According to HSE06 on r²SCAN geometries, an O atom (bonded to 1 In and 2 Ga; to 1 In and 3 Ga without the defect; 3.33 Å from the defect) at an O vacancy holding one H (charge +1; as H on metal; the missing O was bonded to 1 In and 2 Ga; nearest metals Ga at 1.8 Å, Ga at 1.9 Å, In at 2.1 Å, Ga at 3.0 Å and Ga at 3.3 Å) in amorphous In-Ga-O with In:Ga = 1:2 (remark: such values missed their lab check; a learned potential made the glass) has a ¹⁷O quadrupole coupling C_Q (eQV_zz/h) of 3.18 MHz.

At the LAK on r²SCAN geometries level, an O atom (bonded to 2 Ga and 2 Zn; 3.03 Å from the defect) at an O vacancy holding one H (charge +1; as H on metal; the missing O was bonded to 1 Ga and 2 Zn; nearest metals Zn at 1.6 Å, Zn at 1.9 Å, Ga at 2.8 Å, Ga at 3.2 Å and Ga at 3.4 Å) in amorphous Ga-Zn-O with Ga:Zn = 1:1 (remark: such values missed their lab check; a learned potential made the glass; includes a lasting rearrangement of the glass; the sign means little, as η is near 1) shows a ¹⁷O quadrupole coupling C_Q (eQV_zz/h) of 2.91 MHz.

According to HSE06 on r²SCAN geometries, an O atom (bonded to 2 Ga and 2 Zn; 3.03 Å from the defect) at an O vacancy holding two H (charge 0; as two H on metals; the missing O was bonded to 2 In and 2 Ga; nearest metals Ga at 2.2 Å, In at 2.3 Å, In at 2.4 Å, Ga at 2.5 Å and In at 3.4 Å) in In-Ga-Zn oxide (amorphous, 2:3:1 metal atomic ratio) (remark: such values missed their lab check; a learned potential made the glass) has a ¹⁷O quadrupole coupling C_Q (eQV_zz/h) of 3.67 MHz.

According to LAK on r²SCAN geometries, an O atom (bonded to 2 Ga and 1 Zn; 3.05 Å from the defect) at interstitial H (charge -1; as a hydroxyl; nearest metals Ga at 2.3 Å, Zn at 2.4 Å, Ga at 2.6 Å, Ga at 3.1 Å and Zn at 3.2 Å) in amorphous Ga-Zn-O with Ga:Zn = 5:1 (remark: such values missed their lab check; a learned potential made the glass; metals trap two of the electrons) has a ¹⁷O quadrupole coupling C_Q (eQV_zz/h) of 4.40 MHz.

According to LAK on r²SCAN geometries, an O atom (bonded to 2 In and 2 Ga; to 1 In and 2 Ga without the defect; 2.55 Å from the defect) at an O vacancy holding two H (charge 0; as two H on metals; the missing O was bonded to 2 In and 2 Ga; nearest metals Ga at 2.0 Å, Ga at 2.0 Å, In at 2.6 Å, In at 2.6 Å and Ga at 3.5 Å) in amorphous In-Ga-O with In:Ga = 2:1 (remark: such values missed their lab check; a learned potential made the glass) has a ¹⁷O quadrupole coupling C_Q (eQV_zz/h) of 2.01 MHz.

According to HSE06 on r²SCAN geometries, an O atom (bonded to 1 In and 2 Ga; 3.22 Å from the defect) at interstitial H (charge +1; as a hydroxyl; nearest metals Ga at 2.4 Å, Zn at 2.5 Å, In at 2.6 Å, In at 2.8 Å and Zn at 3.4 Å) in In-Ga-Zn oxide (amorphous, 1:4:1 metal atomic ratio) (remark: such values missed their lab check; a learned potential made the glass) has a ¹⁷O quadrupole coupling C_Q (eQV_zz/h) of 6.72 MHz.

At the HSE06 on r²SCAN geometries level, an O atom (bonded to 1 In and 2 Ga; 3.50 Å from the defect) at interstitial H (charge -1; as H on metal; nearest metals Ga at 1.5 Å, Ga at 3.0 Å, Ga at 3.0 Å, Ga at 3.2 Å and Ga at 3.3 Å) in amorphous In-Ga-O with In:Ga = 1:5 (remark: such values missed their lab check; a learned potential made the glass; usually not the lowest form at this charge) shows a ¹⁷O quadrupole coupling C_Q (eQV_zz/h) of 6.20 MHz.